DFT results

According to r2SCAN, an ordered alloy formed by replacing 1 out of every 16 W atoms with S in W [Im-3m] (P4mm W15S cell, zero net charge, [100] tensile loading, transverse and shear stresses relaxed) (remark: the cell distorts with no load, and only one orientation of that was followed) has a volume change at 1% tensile strain of 0.5 %, a volume change at 2.5% tensile strain of 1.1 %, a volume change at 5% tensile strain of 2.3 %, a volume change at 7.5% tensile strain of 3.4 %, a volume change at 8.8% tensile strain of 3.8 % and a volume change at 10% tensile strain of 4.3 %. According to r2SCAN, Ru [Fm-3m] (under a constant hydrostatic pressure of 8 GPa, in shear on (111) along [11-2], other stresses relaxed, stress and strain counted from the hydrostatic state) has a shear-induced dilatation at 1.4% shear strain of 0.0 %, a shear-induced dilatation at 3.5% shear strain of 0.1 % and a shear-induced dilatation at 7% shear strain of 0.2 %.